Calculated properties

Crystal & Space group & System & Theory & Remark & Substitution energy [eV] \\
\hline
AgNCO & R-3 & S substituting for O, 1 in 6 & BEEF-vdW & - & 0.7 \\
Y$_{3}$Co$_{2}$Sn$_{3}$ & P-1, no. 2 & Pb-for-Sn substitution (3-fold site), 1 out of 12 & AM05 & doubtful: it includes the strain energy of another functional's geometry & 0.8 \\
HfTi$_{2}$VO$_{8}$ & Cm, no. 8 & N-for-O substitution (site 2 of 8), 1 out of 32 & r²SCAN & - & 4.3 \\
ordered Hf$_{0.6}$Zr$_{0.4}$S$_{0.2}$Se$_{1.8}$ & P3m1, no. 156 & Cl-for-Se substitution (site 1 of 9), 1 out of 36 & r²SCAN+D3(BJ) & - & -0.6 \\
ordered Mg$_{0.5}$Cd$_{0.5}$S & P3m1, no. 156 & In-for-Cd substitution (site 2 of 3), 1 out of 9 & r²SCAN & - & 1.3 \\
Zr$_{2}$Sn$_{3}$S$_{5}$Se$_{5}$ & P3m1, no. 156 & P-for-S substitution (site 3 of 5), 1 out of 15 & DFT-LDA & doubtful: it includes the strain energy of another functional's geometry & 2.5 \\
ordered Mg$_{0.75}$Zn$_{0.25}$Cu$_{2}$ & Cm, no. 8 & Li-for-Cu substitution (site 3 of 4), 1 out of 24 & r²SCAN+SOC & doubtful: it includes the strain energy of another functional's geometry & 0.2 \\
SrIrGe2 & C2/c & Ca substituting for Sr, 1 in 8 & HSE & - & 0.0 \\
TaSnSe2 & P-6m2 & Bi substituting for Sn, 1 in 9 & HSE & doubtful & -0.1 \\
Nb$_{3}$B$_{4}$ & C2/m, no. 12 & F-for-B substitution (9-fold site), 1 out of 20 & GGA-PBEsol & - & 1.1 \\
Pd3In7 & Im-3m & Ta substituting for In (7-fold site), 1 in 28 & GGA-PBEsol & - & 2.3 \\
Zr$_{3}$Zn$_{4}$Se & I4/mcm, no. 140 & P-for-Se substitution, 1 out of 4 & r²SCAN & - & -0.4 \\
Pt$_{5}$Zn$_{2}$Al & Pbam, no. 55 & Pd-for-Pt substitution (next to 1 Al, 7 Pt and 4 Zn), 1 out of 20 & GGA-PBEsol & - & -0.1 \\
Li$_{2}$ScMnS$_{4}$ & P2/m, no. 10 & Ti-for-Sc substitution, 1 out of 4 & r²SCAN & - & 1.0 \\
Ba3NiO4 & R-3c & Sn substituting for Ni, 1 in 4 & GGA-PBEsol & - & -0.8 \\
Ta5WCN5 & Pm & substitutional F on the N site (site 1 of 5), substituted fraction x = 1/10 & HSE & - & 2.0 \\